* TaN(100) (cubic, clean, distorted), surface Ta atom (bonded to 5 N, and to N of the adsorbate; 0.5 Å below the adsorbate-free surface's top heavy atom) beside intact adsorbed pyridine, coverage 0.65 per nm²: r2SCAN on r2SCAN+rVV10 geometries (remark: the thin slab distorts; the surface is metastable, as it has a lower form) Ta Bader charge (ground state) 2.02 e, net Bader charge of the core-ionized tantalum atom, core-hole charge included 1.52 e